When the protolytic elimination of H₂ from SiHClI₂ + HCl to form SiCl₂I₂ in the gas phase is calculated with transition-state theory with Eckart tunneling on ωB97M-V//ωB97X-D3(BJ) (remark: this method missed its lab check on rates), the log10 of the reaction efficiency k/k_coll at 100 °C in the high-pressure limit is -28.6, the log10 of the reaction efficiency k/k_coll at 200 °C in the high-pressure limit is -23.5, the log10 of the reaction efficiency k/k_coll at 300 °C in the high-pressure limit is -20.1 and the log10 of the reaction efficiency k/k_coll at 400 °C in the high-pressure limit is -17.7.

We ran ωB97M-V/SMD//B3LYP-D4 with 12 explicit outer waters and a learned potential's vibrations on the aqueous conversion of [Ti(C4H5O6)(OH)2(H2O)2]⁺ (octahedral, singlet, ligand bound by 1 alcohol O and 1 alcohol OH, protonated at carboxyl O ×2 and coordinated alcohol O) to [Ti(C4H5O6)(OH)2(H2O)3]⁺ (octahedral, singlet, ligand bound by 1 carboxyl O, protonated at alcohol O ×2 and carboxyl O) (balanced by liquid water; ligand, in any protonation state: L-tartrate) (remark: not checked against measurements; unsure by about 10 kJ/mol) and found that its standard Gibbs energy difference (products − reactants) at 25 °C is 6.0 kJ mol⁻¹.

We ran transition-state theory on RPBE//r²SCAN+rVV10 on the reaction O-H* + O-Si(OH)3* → (O)2Si(OH)2* + H2O (condensation; following O-H* + SiCl4 → O-SiCl3* + HCl and then O-SiCl3* + H2O → O-SiCl2(OH)* + HCl and then O-SiCl2(OH)* + H2O → O-SiCl(OH)2* + HCl and then O-SiCl(OH)2* + H2O → O-Si(OH)3* + HCl; the grafted Si is bonded to one O of the surface) on hydroxylated α-Al₂O₃(0001) surface with 15.3 nm⁻² of bridging OH (1.37 nm² cell) (remark: not checked against measurements) and found that its base-10 logarithm of the rate constant in s⁻¹ for crossing the activation barrier at 100 °C is -3.1, its base-10 logarithm of the rate constant in s⁻¹ for crossing the activation barrier at 200 °C is 0.3, its base-10 logarithm of the rate constant in s⁻¹ for crossing the activation barrier at 300 °C is 2.5 and its base-10 logarithm of the rate constant in s⁻¹ for crossing the activation barrier at 400 °C is 4.1.

When the beryllium–phosphorus complex (BeGa–PN) in gallium mononitride (charge 0, spin 1/2, about Cs symmetry, nucleus: N with 1 Be at 1.73 Å and 3 Ga at 1.96 to 1.97 Å, 2.99 Å from the atom with the most spin, mean of 2 alike) is calculated with HSE06, the p-orbital spin population in the atom's PAW sphere is 0.052 electrons.

We ran HSE06 on Ca on Y's site next to F on O's site in cubic Y2O3 [Ia-3] (charge -1, spin 1/2, on the Y site with 6 O at a mean 2.28 Å, about C1 symmetry, nucleus: O with 4 Y at 2.21 to 2.28 Å, 2.25 Å from the atom with the most spin) (remark: the sign means little, as η is near 1) and found that its ¹⁷O C_Q is 0.84 MHz and its EFG asymmetry (V_xx − V_yy)/V_zz is 1.

We ran r²SCAN+rVV10 on rescaled PBEsol geometries on a step kink (step edge ∥ [11̄1]) on the (110) surface of elemental tantalum [Im3̄m] (unreconstructed, from the vicinal (17 14 -5) and (15 10 -3) surfaces with kinks 12.3 and 10.4 Å apart and terraces 9.6 and 9.1 Å wide, mean of its two sorts of kink) (remark: this method missed its lab check; not converged with the slab's thickness or the k-mesh) and found that its kink energy is 97 meV, its average thermal kink spacing estimated at 25 °C for non-interacting kinks is 6.4 nm, its average thermal kink spacing estimated at 200 °C for non-interacting kinks is 1.8 nm and its average thermal kink spacing estimated at 400 °C for non-interacting kinks is 1.0 nm.

We ran r2SCAN on an O atom (bonded to 2 Ga and 1 Zn; 3.93 Å from the defect) at interstitial H (charge -1; as a hydroxyl; nearest metals Zn at 2.5 Å, Zn at 2.5 Å, Ga at 2.6 Å, Ga at 2.6 Å and Ga at 2.9 Å) in amorphous In-Ga-Zn oxide (In:Ga:Zn = 1:2:1) (remark: not checked against measurements; a learned potential made the glass; metals trap two of the electrons, and in HSE06 such forms are almost never as stable as charge +1; includes a lasting rearrangement of the glass; without the cell's charged background, about 0.2 eV higher per unit of positive charge; with the core hole its sign may differ) and found that its ΔE_B(O 1s, initial state) with respect to the pristine-film O average is -0.01 eV and its initial-state ΔBE(O 1s) vs. the same atom without the defect is 0.10 eV.

When an O atom (of a hydroxyl; neighbours Ga at 1.94 Å (which has 4 O), In at 2.29 Å (5 O), In at 2.35 Å (6 O); H at 0.978 Å; 0.98 Å from the defect) at interstitial H (charge +1; as a hydroxyl; nearest metals Ga at 2.4 Å, In at 2.6 Å, In at 2.7 Å, In at 3.4 Å and In at 3.6 Å) in amorphous InGaO_x (In/Ga = 3/1) is calculated with HSE06 on r²SCAN geometries (remark: such values missed their lab check; a learned potential made the glass), the ¹⁷O QCC (C_Q) is -5.99 MHz and the electric-field-gradient (EFG) asymmetry η is 0.65.

We ran r2SCAN on a periodically ordered alloy containing 1 Ru_W per 16 W lattice sites in wolfram [Im3̄m] (neutral W15Ru cell of symmetry Pm-3m, in tension along [100], other stresses relaxed) and found that its volume change at 1% tensile strain is 0.4 %, its volume change at 2.5% tensile strain is 1.1 %, its volume change at 5% tensile strain is 2.1 %, its volume change at 7.5% tensile strain is 3.0 %, its volume change at 10% tensile strain is 3.8 % and its volume change at 12.5% tensile strain is 4.3 %.

We ran rev-vdW-DF2//r²SCAN+rVV10 on the reaction HF(g) → F(surface) + 1/2 H2(g) on gold (100) surface, bare before adsorption, with 11.9 × 10¹⁴ F atoms/cm² adsorbed (1.34 nm² cell) (remark: r2SCAN+rVV10 missed its lab check; a rebuilt layer, which a real surface needn't reach) and found that its average reaction energy from zero to this coverage is 1.02 eV.

We ran r²SCAN+rVV10 on tetragonal HfO₂ in P42/nmc with Al at 3.12% and Sc at 3.12% of the cation sites and O vacancies at 1.56% of the O sites for charge neutrality (stress-free, one quasi-random Hf30AlScO63 cell) (remark: not checked against measurements; the tetragonal cell is distorted, and is tetragonal only on average) and found that its B_H is 185 GPa and its arithmetic mean of the Voigt and Reuss shear moduli is 77 GPa.

We ran r²SCAN on r²SCAN+rVV10 geometries on a C atom (bonded to 3 F and C; C-F 1.33 to 1.37 Å, C-C 1.53 Å) of intact adsorbed hexafluoroacetylacetone (enol) on hydroxylated m-HfO₂(001) at a bridging OH coverage of 7.6 nm⁻² (coverage 0.95 per nm²) (remark: at best metastable, as a reacted form is lower) and found that its ground-state Bader charge of C is 1.80 e, its final-state Bader charge of C, including the core-hole charge is 0.87 e and its adsorbate's uptake of Bader electrons in response to core ionisation (overstates the charge transfer) is 0.15.

We ran r2SCAN on a Zn atom (bonded to 4 O; to 5 O without the defect; 2.28 Å from the defect) at an O vacancy holding two H (charge +2; as one H on metal and a hydroxyl; the missing O was bonded to 3 In and 1 Zn; nearest metals In at 2.0 Å, Zn at 2.3 Å, In at 2.4 Å, In at 2.8 Å and Zn at 2.8 Å) in amorphous mixed oxide of indium, gallium and zinc in the atomic proportions 2:1:3 (remark: not checked against measurements; a learned potential made the glass; without the cell's charged background, about 0.2 eV higher per unit of positive charge; with the core hole its sign may differ) and found that its ΔE_B(Zn 1s, initial state) with respect to the pristine-film Zn average is 0.34 eV and its initial-state ΔBE(Zn 1s) vs. the same atom without the defect is 0.54 eV.

When the germanium–hydrogen complex (Ge_Si–Hᵢ) in 4H-carborundum [P6₃mc] (on the quasi-cubic site of Si, net spin 1 μB at charge 0 and 0 μB at charge -1) is calculated with HSE06 (remark: one charge is never the lowest (negative U); the pair isn't bound at some charges; such barriers missed their lab check, and real ones can be far lower), the height of the crossing point above the initial-state minimum in the configuration coordinate diagram, electron capture at q = 0 is 0.65 eV, the Marcus barrier for conduction-band electron capture by the 0 charge state is 0.58 eV, the hole capture barrier E_b (classical, CCD, initial charge state q = -1) is 0.19 eV and the Marcus activation energy for hole capture by the defect in charge state -1 is 0.11 eV.

When an ordered monolayer of the carboxylic acid C8H8O2 (R-COOH → RCOO* + ½ H2, R = benzyl) on uncoated TiN(100) substrate (4.48 molecules per nm², 2 per cell) is calculated with rev-vdW-DF2 (remark: this kind of calculation missed its lab check; such changes were mostly too negative), the ΔΦ is 0.27 eV.

We ran HISS on a titanium vacancy (VTi) in anatase titanium(IV) oxide [I4₁/amd] (net spin 1 μB at charge -3 and 0 μB at charge -4) (remark: one charge is never the lowest (negative U); this method missed its lab check) and found that its (-3/-4) level relative to the valence band maximum is 1.79 eV and its (-3/-4) level's depth below the conduction band minimum is 2.67 eV.

When the second transition state in the aqueous oxidation of the Si-Si bond of Si(OH)F-Si on an edge of a ten-atom cage cut from silicon and capped with H, as on a (100) face (a cluster model of silicon) by H2O2 with HF (3 further explicit waters, etchant at 1 mol/L, its parts already together, multistep oxidation; at this point: Si-O forms, Si-Si breaks, O-O breaks and H transfer) is calculated with B3LYP-D4/C-PCM, the Si–Si(leaving group) distance is 2.479 Å and the imag. freq. (abs. value) is 172 cm^-1.

When iron incorporated on the germanium sublattice (FeGe) in tetragonal germanium(IV) oxide (charge +1, spin 3/2, about D2h symmetry, nucleus: Fe with 6 O at 1.84 to 1.88 Å, part of the defect and with the most spin) is calculated with PBEsol on HSE06 geometries (remark: transition-metal guests' couplings missed their lab check; not a gapped ground state in this method; the orbital term is left out, and may be large), the isotropic hyperfine constant a of iron-57 is -11.9 MHz and the ⁵⁷Fe dipolar hyperfine parameter A_dip (A∥ = A_iso + 2A_dip) is -0.57 MHz.

When a Ga atom (bonded to 5 O at 1.84 to 2.27 Å) in amorphous mixed oxide of indium, gallium and zinc in the atomic proportions 3:2:1 (defect-free, quenched sample 4) is calculated with r²SCAN with semicore states (remark: such values missed their lab check; a learned potential made the glass), the ⁷¹Ga quadrupole coupling constant (C_Q) is 17.0 MHz.

When the aqueous cleavage of the Al-O bond of Al(OH)2(H2O)-OSi(OH)3 (a cluster model of a silicate of Al) by two HF (3 further explicit waters, etchant at 1 mol/L, its parts already together, a path on which the metal first binds the new group) is calculated with LC-ωPBE-D3(BJ)/SMD//B3LYP-D4 (remark: this method missed its lab check; includes the metal's uptake of water; the metal may hold too few waters; forms with a further bridge, which can be much lower, were left out), the G(reactant complex) − G(separated reactants) at 25 °C is -36.6 kJ mol⁻¹ and the free energy of intermediate 1 (bond not yet cleaved, new ligand other than water bound to the metal) at 25 °C with respect to the separated reactants is -68.2 kJ mol⁻¹.

When a single W atom adsorbed on a pseudomorphic Ru bilayer on Ir(111) is calculated with PBEsol (remark: not checked against measurements; the added element's arrangement is assumed), the adatom migration barrier for hopping in the most favourable direction is 0.609 eV.

When the gas-phase oxidative addition MoHCp(CO)2 + CH3CH2I → MoH(C2H5)CpI(CO)2 is calculated with ωB97M-V//ωB97X-D3(BJ), the Eckart tunneling correction factor for the highest transition state at 100 °C is 1.1, the Eckart tunneling correction factor for the highest transition state at 200 °C is 1.1, the Eckart tunneling correction factor for the highest transition state at 300 °C is 1.1 and the Eckart tunneling correction factor for the highest transition state at 400 °C is 1.

When the band of the O-H stretch of weakly hydrogen-bonded OH bonded to Si (the higher in wavenumber of 2 such; one mode per cell) at the reacting site before the step O-H* + Ir(MeCp)(chd) → O-Ir(chd)* + MeCpH (chd = 1,3-cyclohexadiene) on Q³ α-cristobalite SiO₂(101) surface (4.9 SiOH nm⁻²) (1.6 nm² cell) is calculated with r²SCAN+rVV10, the ⟨d⟩ of the stretching bonds is 0.964 Å, the Cartesian force constant of the bonded pair projected onto the bond axis is 48.9 eV/Å² and the H···O hydrogen-bond length is 2.55 Å.

We ran LAK on r²SCAN geometries on an O atom (bonded to 2 Ga and 2 Zn at 1.83 to 2.14 Å) in amorphous Ga-Zn oxide (Ga:Zn = 1:2) (defect-free, quenched sample 5) (remark: such values missed their lab check; a learned potential made the glass; the sign means little, as η is near 1) and found that its ¹⁷O QCC (C_Q) is 1.66 MHz.